First-principles data

- MgZn$_7$O$_8$ in Pm, neutral V$_{O}$ (site 3 of 8), supercell size: 32 atoms, reference: pure elements: PBE+D3(BJ) (remark: doubtful: it includes the strain energy of another functional's geometry) formation enthalpy 3.9 eV
- CeIr$_2$Si$_2$(100) in I4/mmm, 6.1 Å thick layer: PET-OMat-S (machine-learned potential) E$_{surf}$ 1.8 J m⁻²
- HfSi$_4$C$_5$ in I$\bar{4}$, neutral Si$_{C}$ (next to 1 Hf and 3 Si), supercell size: 40 atoms, reference: pure elements: PW91 (remark: doubtful: it includes the strain energy of another functional's geometry) formation enthalpy 3.5 eV
- SnGe$_2$Te$_3$(010) in Cm, 6.5 Å thick layer: HSE06 electron affinity χ 4.2 eV
- BeGeAs$_2$ in R3m: PBE+D3 D(E) averaged from about 0.4 eV below to about 0.4 eV above E$_F$ 0.065 states/eV per atom
- Al$_5$InAs$_3$P$_3$ in P1: SCAN (remark: doubtful: it includes the strain energy of another functional's geometry) formation energy per atom -0.6 eV/atom
- MnP-type PdSi(010), 5.2 Å thick layer: GGA-PBEsol average nearest-neighbour interatomic distance 2.389 angstrom, height difference between the highest and lowest nuclei in the film 3.169 angstrom, shortest interatomic distance 2.383 angstrom
- HfZrSn2S8 in Pm, sheet, 2 layers: HSE06@PBE calculated E$_g$ (direct) 2.553 eV
- Sr₂RuSnO₆ in I4/m: MACE-MPA-0 (machine-learned potential) formation energy per atom -2.1 eV/atom
- Fe$_2$PtNi(110) in Pmmm, 8.5 Å thick layer: GGA-PBEsol average nearest-neighbour interatomic distance 2.471 angstrom, height difference between the highest and lowest nuclei in the film 6.389 angstrom, shortest interatomic distance 2.421 angstrom
- TaSiC$_2$, (11$\bar{2}$0)-oriented slab, ~10 Å thick, indexed on the ordered crystal's axes, outermost Ta replaced by Zr: GGA-PBEsol work function φ 3.1 eV
- β1-Ni$_3$Si(111), 10.0 Å thick layer: PET-OMat-S (machine-learned potential) E$_{surf}$ 1.9 J m⁻²
- ZrPtSi$_2$(100) in Pmn2$_1$, 8.2 Å thick layer: GGA-PBE D(E) averaged from about 0.2 eV below to about 0.2 eV above E$_F$ 0.375 states/eV per atom
- O1-CoO$_2$, atomically thin sheet, 1 monolayer: optB88-vdW D(E) averaged from about 0.2 eV below to about 0.2 eV above E$_F$ 0.752 states/eV per atom, spin polarization near the Fermi level -82.44 %, max. atomic spin moment m$_s$ 0.756 Bohr magnetons
- CuSnO2 in P4mm, sheet, 3 layers: PBE+D3 (remark: doubtful: the k-mesh, or the interpolation on it, may be too coarse) D(E) averaged from about 0.2 eV below to about 0.2 eV above E$_F$ 0.323 states/eV per atom
- Zn$_5$S$_3$Se$_2$ in Cm, neutral V$_{S}$ (site 1 of 3), supercell size: 30 atoms, reference: pure elements: GGA-PBEsol formation enthalpy 3.7 eV
- Ru$_3$Ga in P6$_3$/mmc: BLYP net magnetization 0.2 μ_B/atom
- HfZr$_2$TiO$_8$ in Pm, neutral V$_{Zr}$ (site 1 of 2), 24-atom supercell: GGA-PBE average outward displacement of the defect's nearest neighbors 0.147 angstrom, largest displacement of a host atom 0.364 angstrom
- GeSi5 in P3m1, (11-20) surface, 7.8 Å film, hydrogen-capped: HSE06@PBE ionisation energy 5.1 eV
- YSc5N6 in P-3m1, neutral H interstitial, 36-atom cell: LDA largest displacement of a host atom 0.128 angstrom
- delta-WN(11$\bar{2}$0) in P$\bar{6}$m2, 5.7 Å thick layer: GGA-PBEsol work function φ 4.5 eV; vs lab value: WN (phase not stated): work function 5 eV (capacitor top electrode material)
- MnNiCl2I2 in Cm: LDA formation energy per atom -0.7 eV/atom
- FePd(10$\bar{1}$0) in P6$_3$/mmc, 9.3 Å thick layer: GGA-PBEsol work function φ 4.9 eV
- B3 ZnO(110), 8.2 Å thick layer: GGA-PBE calculated bandgap energy 1.2 eV; vs lab value: bulk ZnO (zinc blende, F-43m): band gap 3.27 eV
- TaW$_2$(001) in Fmmm, 13.5 Å thick layer: GGA-PBEsol work function φ 4.9 eV
- InGaAl₂N₄ in P4mm: GGA-PBE V/N 11 Å³ per atom
- In5N2As3 in R3m, (11-20) surface, 7.9 Å film: GGA-PBEsol E$_{surf}$ 0.3 J m⁻²
- SrPbZr2O6 in P4mm: MACE-MPA-0+D3(BJ) (machine-learned potential) maximum phonon frequency at Γ (simulation cell) 762.8 cm-1
- LaTaO$_4$ in Cmc2$_1$, P$_{O}$ (site 1 of 4), 6.25% P-doped: r²SCAN net spin magnetisation per cell 1 Bohr magnetons, max. atomic spin moment m$_s$ 0.326 Bohr magnetons
- Cd2HgZnS4 in Amm2: Stillinger-Weber (force field) G$_{VRH}$ 32.84 GPa, E$_{Hill}$ 84.49 GPa, maximum phonon frequency at Γ (simulation cell) 422.4 cm-1, formation energy referenced to the Amm2 phases of Cd$_3$ZnS$_4$ and Hg$_3$ZnS$_4$ 0.797 meV atom⁻¹, Poisson's ratio (Hill) 0.286, longitudinal sound velocity v$_l$ (polycrystalline) 4.490 km/s
- Al$_4$P$_3$As in I$\bar{4}$2m, neutral P$_{As}$, -0.5% biaxial strain in the (001) plane, 40-atom supercell: GGA-PBEsol average outward displacement of the defect's nearest neighbors -0.064 angstrom, largest displacement of a host atom 0.064 angstrom
- InAlN$_2$(11$\bar{2}$0) in R$\bar{3}$m, 4.6 Å thick layer: LDA work function φ 4.8 eV